Calculated properties

At the r²SCAN level, interstitial Si in zinc-blende AlAs [F-43m] (in the lowest form on its migration path) (remark: not checked against measurements) shows a relaxation volume (charge +2, Fermi level at the valence band top) of 12.6 Å³ and a relaxation volume (charge +2, Fermi level at the conduction band bottom) of 6.3 Å³.
At the HSE06 level, the Si(Y)-Ge(Y) associate in cubic Y2O3 (most stable configuration of each charge state) (remark: not checked against measurements) shows a relaxation volume (charge -2, Fermi level at the valence band top) of 5.2 Å³, a relaxation volume (charge -2, Fermi level at the conduction band bottom) of -4.0 Å³, a slope of the formation energy with tensile biaxial strain in the (001) plane (charge -2, Fermi level at the valence band top, minimum over orientations) of -63 meV/%, a slope of the formation energy with tensile biaxial strain in the (001) plane (charge -2, Fermi level at the valence band top, maximum over orientations) of -43 meV/%, a slope of the formation energy with tensile strain under uniaxial stress along [110] (charge -2, Fermi level at the valence band top, minimum over orientations) of -104 meV/% and a slope of the formation energy with tensile strain under uniaxial stress along [110] (charge -2, Fermi level at the valence band top, maximum over orientations) of 53 meV/%.
According to HSE06, C on Si's site next to Sn on Si's site in alpha-quartz SiO2 [P3221] (in its lowest form at each charge) (remark: not checked against measurements) has a relaxation volume (charge 0) of -20.2 Å³, a slope of the formation energy with tensile biaxial strain in the (001) plane (charge 0) of 69 meV/%, a slope of the formation energy with tensile strain under uniaxial stress along [100] (charge 0, minimum over orientations) of -7 meV/% and a slope of the formation energy with tensile strain under uniaxial stress along [100] (charge 0, maximum over orientations) of 83 meV/%.
According to r²SCAN, the point defect Ru(i) in wurtzite BeO (in the most stable geometry along its diffusion pathway) (remark: a rival form or path lies close; not checked against measurements) has a relaxation volume (charge +1, Fermi level at the valence band top) of 22.6 Å³ and a relaxation volume (charge +1, Fermi level at the conduction band bottom) of 30.5 Å³.
According to r²SCAN, B hopping between interstitial positions in Nb4N3 [I4/mmm, no. 139] (on the way B takes a site of N and pushes that atom out, at the highest saddle for diffusion within the (001) plane, B next to 6 Nb, host N displaced off the lattice sites) (remark: rough, from a coarse k-mesh) has a relaxation volume of 9.6 Å³.
According to r²SCAN, O bound to the Si vacancy in VSi2 [P6222, no. 180] (1 Si and 2 V around the oxygen atom) (remark: rough, from a coarse k-mesh) has a relaxation volume of 1.8 Å³.
At the HSE06 level, the Ni(i)-Ga(Si) associate in Si (most stable configuration of each charge state) shows a relaxation volume (charge -1, Fermi level at the valence band top) of 6.9 Å³, a relaxation volume (charge -1, Fermi level at the conduction band bottom) of 9.8 Å³, a slope of the formation energy with tensile biaxial strain in the (001) plane (charge -1, Fermi level at the valence band top) of -53 meV/%, a slope of the formation energy with tensile strain under uniaxial stress along [110] (charge -1, Fermi level at the valence band top, minimum over orientations) of -29 meV/% and a slope of the formation energy with tensile strain under uniaxial stress along [110] (charge -1, Fermi level at the valence band top, maximum over orientations) of -21 meV/%.
According to HSE06, the V(Sc)-Mg(Sc) associate in cubic Sc2O3 (in the most stable geometry along its diffusion pathway) (remark: the pair may not be bound; a rival form or path lies close; not checked against measurements) has a relaxation volume (charge -4, Fermi level at the valence band top) of 12.2 Å³ and a relaxation volume (charge -4, Fermi level at the conduction band bottom) of 7.0 Å³.
According to r²SCAN, the point defect Hf(i) in anatase TiO2 [I41/amd, no. 141] (in the most stable geometry along its diffusion pathway) (remark: not checked against measurements) has a relaxation volume (charge +4, Fermi level at the valence band top) of 25.6 Å³ and a relaxation volume (charge +4, Fermi level at the conduction band bottom) of 23.4 Å³.
According to HSE06, the Y(La)-Hf(La) associate in hexagonal La2O3 [P-3m1, no. 164] (most stable configuration of each charge state) (remark: not checked against measurements) has a relaxation volume (charge -1, Fermi level at the valence band top) of 0.2 Å³, a relaxation volume (charge -1, Fermi level at the conduction band bottom) of -0.6 Å³, a slope of the formation energy with tensile biaxial strain in the (001) plane (charge -1, Fermi level at the valence band top) of 93 meV/%, a slope of the formation energy with tensile strain under uniaxial stress along [100] (charge -1, Fermi level at the valence band top, minimum over orientations) of -35 meV/% and a slope of the formation energy with tensile strain under uniaxial stress along [100] (charge -1, Fermi level at the valence band top, maximum over orientations) of 43 meV/%.
According to r²SCAN, an added P atom in RhSi [Pnma, no. 62] (occupying a Si site after displacing its Si atom) (remark: may depend on the cell's size; probably only metastable against splitting into two defects) has a relaxation volume (192-site supercell) of 14.9 Å³, a distance from the defect atom to the nearest Rh atom of 2.32 Å and a Bader charge of the P defect atom of -0.13 e.
At the PBEsol level, the point defect Au(Ta) in rock salt TaC [Fm-3m, no. 225] (remark: not checked against measurements) shows a relaxation volume of 3.8 Å³, a slope of the formation energy with tensile biaxial strain in the (001) plane of -136 meV/% and a slope of the formation energy with tensile strain under uniaxial stress along [100] of -58 meV/%.
According to HSE06, the P(Si)-La(Hf) associate in hafnon (HfSiO4) (most stable configuration of each charge state) (remark: not checked against measurements) has a relaxation volume (charge 0) of 15.9 Å³, a slope of the formation energy with tensile biaxial strain in the (001) plane (charge 0) of -363 meV/%, a slope of the formation energy with tensile strain under uniaxial stress along [100] (charge 0, minimum over orientations) of -175 meV/% and a slope of the formation energy with tensile strain under uniaxial stress along [100] (charge 0, maximum over orientations) of -170 meV/%.
According to r²SCAN, O on N's site next to Zr on Al's site in wurtzite AlN [P63mc] (in its lowest form at each charge) (remark: the spin is unsure; not checked against measurements) has a relaxation volume (charge 0) of 9.3 Å³, a slope of the formation energy with tensile biaxial strain in the (001) plane (charge 0) of -259 meV/%, a slope of the formation energy with tensile strain under uniaxial stress along [100] (charge 0, minimum over orientations) of -113 meV/% and a slope of the formation energy with tensile strain under uniaxial stress along [100] (charge 0, maximum over orientations) of -52 meV/%.
At the r²SCAN level, C hopping between interstitial positions in W [Pm-3n, no. 223] (C in 5-fold W coordination at the rate-determining saddle point for three-dimensional diffusion) (remark: rough, from a coarse k-mesh) shows a relaxation volume of 8.1 Å³.
According to HSE06, In on Hf's site next to interstitial H in monoclinic HfO2 [P21/c] (in its lowest form at each charge) (remark: not checked against measurements) has a relaxation volume (charge 0) of 4.0 Å³, a slope of the formation energy with tensile biaxial strain in the (001) plane (charge 0) of -82 meV/% and a slope of the formation energy with tensile strain under uniaxial stress along [100] (charge 0) of -35 meV/%.